As4Sn3 [R-3m, rhombohedral] was studied in r²SCAN+rVV10, where its magnetic moment per atom equals 0.00 μ_B/atom. Li2Sc2Zr2Pt5 [I4/mmm] was studied in DFT-r2SCAN, where its magnetic moment per atom equals 0.00 μ_B/atom. CdIn2S4 [I-4, tetragonal] was studied in DFT-r2SCAN, where its magnetic moment per atom equals 0.00 μ_B/atom. AgBi2Na4Pb [Pm, monoclinic] was studied in r²SCAN+rVV10, where its magnetic moment per atom equals 0.00 μ_B/atom. M-NbNdO4 was studied in DFT-r2SCAN (remark: 4f moments left out), where its magnetic moment per atom equals 0.00 μ_B/atom. Within DFT-r2SCAN, K2O7Pb2Si2 [P-3m1, trigonal] is found to have a magnetic moment per atom of 0.00 μ_B/atom. Ba4BiRh [R-3m, rhombohedral] was studied in r²SCAN+rVV10, where its magnetic moment per atom equals 0.00 μ_B/atom. Cu4Ru4Ti7 [I4/mmm, tetragonal] was studied in DFT-PBE, where its magnetic moment per atom equals 0.00 μ_B/atom. B2O6S [C2, monoclinic] was studied in r²SCAN+rVV10, where its magnetic moment per atom equals 0.00 μ_B/atom. ClISi [P2_1/m, monoclinic] was studied in r²SCAN+D4, where its magnetic moment per atom equals 0.00 μ_B/atom. Within r²SCAN+rVV10, Cl2MoO2 [Fmm2, orthorhombic] is found to have a magnetic moment per atom of 0.00 μ_B/atom. Be2Ge2ScTi [P6_3/mmc, hexagonal] was studied in DFT-r2SCAN, where its magnetic moment per atom equals 0.00 μ_B/atom. CuInO4Ti [R3m, rhombohedral] was studied in DFT-r2SCAN, where its magnetic moment per atom equals 0.00 μ_B/atom. Within DFT-r2SCAN, HoOSbZn [P4/nmm, tetragonal] (remark: 4f moments left out) is found to have a magnetic moment per atom of 0.00 μ_B/atom. Within DFT-r2SCAN, Ti2AlSb3 [P-4m2] is found to have a magnetic moment per atom of 0.00 μ_B/atom. Within r²SCAN+rVV10, CsNaO [Pmn21] is found to have a magnetic moment per atom of 0.00 μ_B/atom. GaSb(PO4)2 [P1] was studied in DFT-r2SCAN, where its magnetic moment per atom equals 0.00 μ_B/atom. AlO4V [Pc, monoclinic] was studied in r²SCAN+rVV10, where its magnetic moment per atom equals 0.00 μ_B/atom. Within DFT-r2SCAN, Ba2GaLaO5 [Ama2, orthorhombic] is found to have a magnetic moment per atom of 0.00 μ_B/atom. Within DFT-r2SCAN, AuRb [Cmcm, orthorhombic] is found to have a magnetic moment per atom of 0.00 μ_B/atom. Cu2Mg3Sn3 [P3m1, trigonal] was studied in DFT-r2SCAN, where its magnetic moment per atom equals 0.00 μ_B/atom. Sr3WO4F4 [P-43m] was studied in DFT-r2SCAN, where its magnetic moment per atom equals 0.00 μ_B/atom. K4Nb3SbO12 [Cm] was studied in DFT-r2SCAN, where its magnetic moment per atom equals 0.00 μ_B/atom. Within DFT-PBEsol, MgZnP2 [P4/mmm] is found to have a magnetic moment per atom of 0.00 μ_B/atom.